Computed values

Compound, Space group, System, Theory, Remark, Highest optical phonon frequency at Γ [cm-1]
Mg2SSe, P-4m2, -, MACE-MPA-0 (machine-learned potential), without LO-TO splitting, 296
CuAl3S3Te2, "P-62m, no. 189", -, PET-OMAD-S (machine-learned potential), without LO-TO splitting, 455
4H-Ag, -, -, GFN1-xTB (tight binding), without LO-TO splitting, 165
VWHfC3, "P-3m1, no. 164", -, MACE-MPA-0 (machine-learned potential), without LO-TO splitting, 641
ZnSnO3, R32, -, SevenNet-0 (machine-learned potential), without LO-TO splitting, 617
HfGaN2F, "P-6m2, no. 187", -, PET-MAD-S 1.6 (machine-learned potential), without LO-TO splitting, 859
Zr4GeSi7, "C2, no. 5", -, PET-OMat-S (machine-learned potential), without LO-TO splitting, 341
hexagonal HfB2, -, +0.8% uniaxial strain along [0001], MACE-MPA-0 (machine-learned potential), without LO-TO splitting, 724
Cu2AuBi, F-43m, -, DFT (PBEsol), without LO-TO splitting, 100
Sn3ZrS4Se4, "P3m1, no. 156", -, PET-MAD-S 1.6+D3(BJ) (machine-learned potential), without LO-TO splitting, 352
Cd2MgPAs, "P3m1, no. 156", +2.4% uniaxial strain along [11-20], MACE-MPA-0 (machine-learned potential), without LO-TO splitting, 206
GaScY2N4, "R3m, no. 160", -, MACE-MPA-0 (machine-learned potential), without LO-TO splitting, 567